First-principles data

## As on Ga's site with added H near the interface of Al2O3 on As-terminated In0.5Ga0.5As(001), 8.3 Å deep in In0.5Ga0.5As, interface 1, top As-terminated In0.5Ga0.5As(001)/Al2O3 interface
DFT (r2SCAN) results
remark: one site in one model; the passivant doesn't stay bonded at the defect; this method missed its lab check
As-H bond length (charge state +1): 1.528 Å
harmonic As-H stretch wavenumber (charge state +1): 1916 cm-1
anharmonic As-H stretch wavenumber (charge state +1): 1773 cm-1
harmonic As-D stretch wavenumber (charge state +1): 1364 cm-1
anharmonic As-D stretch wavenumber (charge state +1): 1289 cm-1

## gaseous As2H4⁻, doublet, anion of: diarsane
ωB97X-D3(BJ) results
As-H bond length: 1.524 Å
As-As distance: 3.019 Å